Within r2SCAN+rVV10//rev-vdW-DF2, the elementary step AlH(CH3)2I* → Al(CH3)2I* + H* on the Al/Cu-terminated θ-CuAl2(101) surface (remark: this method puts whole depositions too far uphill; a bond is so stretched that an adsorbate may be little more than its pieces; an adsorbate has partly split) is found to have a ΔEr (each adsorbed species calculated separately) of 0.05 eV.